DFT results

Within HSE06 on r²SCAN geometries, a Zn atom (neighbours O at 1.93, 1.95, 1.97 and 2.01 Å; nearest metal In at 3.11 Å; 2.96 Å from the defect) at interstitial H (charge 0; as H on metal; nearest metals In at 2.1 Å, In at 2.7 Å, In at 2.8 Å, Zn at 3.0 Å and In at 3.4 Å) in a-InGaZnO₄ at a low density of 5.53 g/cm³ (remark: a learned potential made the glass; the isotropic part lacks core polarization; this form is never the stable one in HSE06) is found to have an isotropic ⁶⁷Zn hyperfine coupling of -7.1 MHz, a principal ⁶⁷Zn hyperfine value (smallest in size) of -6.7 MHz, a principal ⁶⁷Zn hyperfine value (middle in size) of -7.1 MHz and a principal ⁶⁷Zn hyperfine value (largest in size) of -7.6 MHz.
A Zn atom (neighbours O at 1.94, 1.94 and 1.96 Å; nearest metal Zn at 2.94 Å; 2.03 Å from the defect) at an O vacancy (charge +1; the missing O was bonded to 4 Zn; nearest metals Zn at 1.5 Å, Zn at 2.0 Å, Zn at 2.0 Å, Zn at 2.9 Å and Zn at 3.5 Å) in Ga-Zn-O in the amorphous phase (Ga:Zn at. ratio 1:5) was studied in LAK on r²SCAN geometries (remark: not checked against measurements; a learned potential made the glass; the isotropic part lacks core polarization; this form is never the stable one in HSE06), where its isotropic ⁶⁷Zn hyperfine coupling equals 81.0 MHz, its principal ⁶⁷Zn hyperfine value (smallest in size) equals 74.0 MHz, its principal ⁶⁷Zn hyperfine value (middle in size) equals 75.0 MHz and its principal ⁶⁷Zn hyperfine value (largest in size) equals 94.0 MHz.
A Zn atom (neighbours O at 1.94, 1.95, 1.96 and 1.97 Å; nearest metal Ga at 2.95 Å; 5.21 Å from the defect) at an O vacancy holding one H (charge 0; as H on metal; the missing O was bonded to 1 Ga and 3 Zn; nearest metals Ga at 2.0 Å, Zn at 2.0 Å, Zn at 2.3 Å, Zn at 2.6 Å and Ga at 3.5 Å) in amorphous Ga-Zn oxide (Ga:Zn = 1:2) was studied in HSE06 on r²SCAN geometries (remark: not checked against measurements; a learned potential made the glass; the isotropic part lacks core polarization; this form is never the stable one in HSE06), where its isotropic ⁶⁷Zn hyperfine coupling equals 19.1 MHz, its principal ⁶⁷Zn hyperfine value (smallest in size) equals 18.1 MHz, its principal ⁶⁷Zn hyperfine value (middle in size) equals 18.2 MHz and its principal ⁶⁷Zn hyperfine value (largest in size) equals 21.1 MHz.